Computed values

crystal & space group & system & method & remark & energy of formation [eV] \\
\hline
AuInSn intermetallic & P6$_{3}$mc & neutral Au vacancy defect, vs. pure elements, 24 atoms/cell & PBEsol & - & 0.66 \\
Ag$_{2}$CuAl intermetallic & P2/m & neutral interstitial C, vs. pure elements, 32 atoms/cell & LDA & doubtful: it includes the strain energy of another functional's geometry & 2.28 \\
Mg$_{3}$Y$_{3}$PtPd$_{2}$ intermetallic & P31m & neutral Pt on the Y site, vs. pure elements, 54 atoms/cell & r²SCAN & - & 1.07 \\
MgSc$_{2}$Al$_{9}$ intermetallic & P4/mmm & neutral Al on the Sc site, vs. pure elements, 48 atoms/cell & r2SCAN+D3(BJ)-ATM & - & 2.48 \\
Ta$_{2}$W$_{3}$S$_{9}$Se & R3m & neutral S vacancy defect (site 5 of 9), vs. pure elements, 45 atoms/cell & MACE-MPA-0 (machine-learned potential) & doubtful: it includes the strain energy of another functional's geometry & 2.54 \\
LiFeO$_{3}$ (lithium iron oxide) & R$\bar{3}$ & neutral interstitial H, vs. pure elements, 40 atoms/cell & r²SCAN & - & -1.07 \\
Cd2HgZn3Se6 & Cm & neutral Se vacancy (next to 2 Cd and 2 Zn), 36-atom cell, from the pure elements & PET-OMAD-S (machine-learned potential) & - & 2.50 \\
TaTi$_{3}$Si$_{2}$Ge$_{2}$ & Pmm2 & neutral Si vacancy defect (site 2 of 2), vs. pure elements, 32 atoms/cell & PBEsol & - & 2.44 \\